{"compound": "WVSeTe3", "space_group": "No. 156", "system": "-1.2% equibiaxial strain in (0001)", "method": "optB88-vdW", "calculated E_gap [eV]": 0.00}
{"compound": "ReSSe", "space_group": "No. 160", "method": "DFT (LDA)", "density of states N(E) averaged over approximately EF ± 0.2 eV [states/eV per atom]": 0.688, "mean magnitude of the group velocity on the Fermi surface [10⁵ m/s]": 3.494}
{"compound": "t-selenium", "system": "-1.6% equibiaxial strain in (0001)", "method": "PBEsol+D3", "energy difference ΔE with respect to the unstrained lattice [meV atom⁻¹]": 1.432, "mean in-plane stress σ∥ (positive = tensile) [GPa]": -0.997}
{"compound": "ordered Mg0.5Zn0.5Cl2", "space_group": "No. 115", "system": "+2% strain along [110], no Poisson relaxation", "method": "DFT (LDA)", "energy difference ΔE with respect to the unstrained lattice [meV atom⁻¹]": 1.177, "longitudinal stress in uniaxial tension (+) or compression (−) [GPa]": 0.842}